DFT results

* isolated slab with 8 metal-atom layers built from bulk P21/c Hf0.5Zr0.5O2 in the (-101) orientation, 3 H2O adsorbed on each side of the slab per 35 Å² cell, alternating Hf and Zr cation planes: r2SCAN+rVV10 (remark: not checked against measurements) diagonal component of the surface stress tensor along the 5.21 Å cell edge (tension positive) 1.59 N/m, surface stress ⊥ 5.21 Å cell edge (+ tensile, − compressive) -0.84 N/m, magnitude of the surface stress fxy (x along the 5.21 Å cell edge) 0.01 N/m
* antipolar Pbca HfO2 (201) slab in vacuum (8 cation layers), Miller indices referred to a 10.0 × 5.2 × 5.0 Å cell, clean surface: r2SCAN+rVV10 (remark: not checked against measurements) diagonal component of the surface stress tensor along the 5.21 Å cell edge (tension positive) -1.14 N/m, surface stress ⊥ 5.21 Å cell edge (+ tensile, − compressive) 7.72 N/m, magnitude of the surface stress fxy (x along the 5.21 Å cell edge) 0.00 N/m